Simulation summary

At the DFT (PBEsol) level, Ru_Zn in kesterite Cu2ZnGeS4 (substitution level 1/4) shows a cell spin magnetic moment of 2 μB and a largest local magnetic moment (spin contribution) of 0.892 μB.